With HSEsol, we obtain for trigonal intermetallic Rh2In3 (P-3m1) a density of states within about 0.2 eV of the Fermi level of 0.531 states/eV per atom.

Calculations on the (010) surface of SiGe (Cm) (3.9 Å film, hydrogen-capped) with WC yield a computed band gap of 2.09 eV. Measurements on Si0.5Ge0.5 (alloy, amorphous) find an optical gap of 1.43 eV (film, hydrogenated a-Si,Ge:H, about 50 at.% Ge, magnetron sputtered, Tauc plot).